Computed values

rhombohedral intermetallic Ag₂Cu₇ (R3̄), point defect Pt_Cu (next to 6 Ag and 6 Cu), 1 out of 28
functional: PET-OMAD-S (machine-learned potential)
substitution energy: -0.3 eV

In3AlP2As2 (P3m1), neutral P-on-Al antisite, 32-atom cell, from the pure elements
functional: r2SCAN meta-GGA
formation energy: 2.9 eV